DFT results

atomic Cl adsorbed on Ir(111), with a quarter layer of O in fcc hollows (2×2) (0.98 adsorbates per nm²) was studied in rev-vdW-DF2, where its shortest Cl(adsorbate)-Ir(surface) bond length equals 2.30 Å.